First-principles data

Ni₃Te₂Se₄ in C2/m, (010) surface plane, 7.3 Å film by SOGGA (remark: doubtful: it includes the strain energy of another functional's geometry) -> surface energy 0.8 J/m²
Ga₂Ag₇Au₂ in C2/m, (110) surface plane, 9.3 Å film by HSE06 (remark: doubtful: it includes the strain energy of another functional's geometry) -> surface energy 0.8 J/m²
HgCu₂GeS₃Se in Cm, (010) surface plane, 3.9 Å film by HISS (remark: doubtful: it includes the strain energy of another functional's geometry) -> surface energy 0.4 J/m²
Cu₄Mg₂Ca in I4/mmm, (100) surface plane, 9.9 Å film by r2SCAN -> surface energy 1.3 J/m²
SnAg₄Au₄ in I4/mmm, (110) surface plane, 6.3 Å film by HSE12s (remark: doubtful: it includes the strain energy of another functional's geometry) -> surface energy 0.9 J/m²
GaTi₂ in Cmcm, (001) surface plane, 6.8 Å film by PET-OMat-S (machine-learned potential) -> surface energy 1.7 J/m²
Rb2RhCo2S4 in Fmmm, (110) surface, 4.9 Å film by PET-OMat-S (machine-learned potential) -> surface energy 0.6 J/m²
Fe₂V₃ in P4/mmm, (101) surface plane, 11.2 Å film by PBEsol (remark: doubtful) -> surface energy 3.2 J/m²